Calculated properties

Within MEAM (force field), orthorhombic MnFe2 (Fmmm, #69) is found to have an atomic volume of 11.9 Å³ per atom.
Cd4ZnSe4S (P1) was studied in Stillinger-Weber (force field), where its atomic volume equals 26.0 Å³ per atom.
NiAgCu4Al2 (R3m) was studied in EAM (force field), where its atomic volume equals 13.8 Å³ per atom.
W2Mo3S2Se8 (Cm) was studied in r²SCAN+D3(BJ), where its atomic volume equals 20.0 Å³ per atom.
Within DFT-PBEsol, Sc5Ag4Zn (P4/mmm) is found to have an atomic volume of 19.1 Å³ per atom.
Within DFT-r2SCAN, hexagonal HfV6Ge6 (P6/mmm, #191) is found to have an atomic volume of 14.8 Å³ per atom.
Within DFT-PBEsol, MnFe4Al3 (P4/mmm) is found to have an atomic volume of 11.2 Å³ per atom.
Within DFT-r2SCAN, monoclinic HfTa4C3N (Cm, #8) is found to have an atomic volume of 12.3 Å³ per atom.
Within DFT-HSE06, orthorhombic NbPt2Al5 (Fmmm, #69) is found to have an atomic volume of 15.3 Å³ per atom.
Nb4Ru (R-3m) was studied in DFT-PBEsol, where its atomic volume equals 16.5 Å³ per atom.
Within DFT-r2SCAN, Ag2Te2S (C2/m) is found to have an atomic volume of 27.3 Å³ per atom.
orthorhombic La8Ga6AlTl (Fmm2, #42) was studied in DFT-r2SCAN, where its atomic volume equals 29.0 Å³ per atom.
Within DFT-r2SCAN, Fe2Co (P-6m2) is found to have an atomic volume of 9.9 Å³ per atom.
trigonal NaCaInF6 (P3, #143) was studied in DFT-PBEsol, where its atomic volume equals 11.6 Å³ per atom.
Within DFT-r2SCAN, monoclinic AuIn6Bi2 (P2/m, #10) is found to have an atomic volume of 29.3 Å³ per atom.
Within PET-OMAD-S (machine-learned potential), orthorhombic Y2ScAu (Imm2, #44) is found to have an atomic volume of 24.6 Å³ per atom.